DFT results

HgZnCd<sub>3</sub>STe<sub>4</sub> (P1) / r²SCAN / mixing energy relative to HgZn<sub>4</sub>STe<sub>4</sub> and HgCd<sub>4</sub>STe<sub>4</sub> in the I-4 structure 1.006 meV atom⁻¹
In<sub>7</sub>N<sub>6</sub>As (P1), neutral In vacancy (V<sub>In</sub>) (site 5 of 7), 28-atom simulation cell / LDA / electronic density of states near the Fermi level (within about 0.4 eV) 0.257 states/eV per atom
InGaSb<sub>2</sub> (P3m1), Cd-on-In substitution (Cd<sub>In</sub>), 1 of 9 replaced / PBEsol / calculated electronic gap between occupied and empty levels 0.000 eV
LaYCo<sub>2</sub> (C2), Ir-on-Co substitution (Ir<sub>Co</sub>) (site 1 of 2), 1 of 14 replaced / SCAN+rVV10 / electronic density of states near the Fermi level (within about 0.4 eV) 1.073 states/eV per atom
La<sub>8</sub>Bi<sub>2</sub>AsP<sub>3</sub>Te<sub>2</sub> (C2/m) / HSE06 / ΔE<sub>f</sub> -1.72 eV per atom
pseudobrookite Sc<sub>2</sub>TiO<sub>5</sub> / PBEsol / bulk modulus K 173 GPa
Ca<sub>3</sub>PBrCl<sub>2</sub> (P4/mmm) / PBEsol / electron effective mass m* 0.38 mₑ
Cu<sub>2</sub>GeSe<sub>3</sub> (P31m) / rMS-RPBEl / electronic density of states near the Fermi level (within about 0.4 eV) 0.449 states/eV per atom
Rb<sub>2</sub>LiAlF<sub>6</sub> (P-3m1) / sX-LDA / calculated smallest valence-to-conduction band gap at the same k-point 9.199 eV
NiAu<sub>4</sub>Zn<sub>3</sub> (P4/mmm), (1 1 0) surface plane, 11.1 Å thick film / SOGGA (remark: doubtful: it includes the strain energy of another functional's geometry) / E<sub>surf</sub> 1.22 J/m2
Ac2S2Te (P-3m1), (11-20) surface, 9.7 Å film / HISS / calculated smallest valence-to-conduction band gap at the same k-point 3.090 eV
InGaP<sub>2</sub> (R-3m), (11-20) surface plane, 9.9 Å thick film / WC / ionization energy 4.69 eV
Zr<sub>2</sub>TaSe<sub>5</sub>Te (Cm), sheet, 1 layer thick / HSE06+D3(BJ) / calculated band gap 0.00 eV
NbRhAs2 (Pnma), (001) surface, 12.7 Å film / r2SCAN+SOC / E<sub>surf</sub> 1.87 J/m2
Sn3GeSe4 (P2/c), (010) surface, 16.6 Å film / PBEsol / electron affinity (EA) 4.12 eV
Pb<sub>4</sub>AtI<sub>7</sub> (Cm) / r2SCAN+rVV10 / theoretical density 6.245 g/cm³ / average nearest-neighbor distance 3.242 Å / a-axis lattice constant 29.47 Å / cell parameter along the b axis 4.567 Å / cell parameter along the c axis 7.904 Å / conventional-cell β 105.5 °
Zr<sub>5</sub>Sn<sub>3</sub>P (P6<sub>3</sub>/mcm), Sb-on-Sn substitution (Sb<sub>Sn</sub>), 1 of 12 replaced / LDA (remark: doubtful: it includes the strain energy of another functional's geometry) / substitution energy E<sub>sub</sub> -0.44 eV
Bi<sub>3</sub>AsS<sub>6</sub> (Cmc2<sub>1</sub>), Sb-on-Bi substitution (Sb<sub>Bi</sub>) (site 1 of 2), 8.33% Sb doping / HSE06 (remark: doubtful: the cells may differ in a second way, such as a distortion that only some of them made, so their differences needn't come from the stated change) / a-axis lattice constant 10.90 Å / cell parameter along the b axis 13.94 Å / cell parameter along the c axis 7.080 Å / average of the 7 shortest interatomic distances from the doping site 3.100 Å / per-atom volume change ΔV/V<sub>0</sub> 1.835 %
V<sub>3</sub>CoNi<sub>2</sub>Si<sub>3</sub> (P3m1) / WC / electronic density of states near the Fermi level (within about 0.4 eV) 0.855 states/eV per atom
MgHgS<sub>2</sub> (Pna2<sub>1</sub>), (1 0 0) surface plane, 14.2 Å thick film / r²SCAN / electron affinity (EA) 4.30 eV
Sc<sub>3</sub>Hf<sub>2</sub>ZrN<sub>6</sub> (C2/m), (0 1 0) surface plane, 9.5 Å thick film / HSE06 / calculated band gap 0.00 eV
RhCu4Al5 (P4/m), (101) surface, 10.9 Å film / HSE06 / E<sub>vac</sub> − E<sub>F</sub> 4.36 eV
CoPd<sub>2</sub> (I4/mmm), (0 0 1) surface plane, 22.2 Å thick film / HSE06 (remark: doubtful: it includes the strain energy of another functional's geometry) / E<sub>surf</sub> 1.15 J/m2
Ca<sub>2</sub>RhPt<sub>3</sub>Si<sub>4</sub> (C222), Sr-on-Ca substitution (Sr<sub>Ca</sub>), 1 of 6 replaced / HSE06 / electronic density of states near the Fermi level (within about 0.4 eV) 0.292 states/eV per atom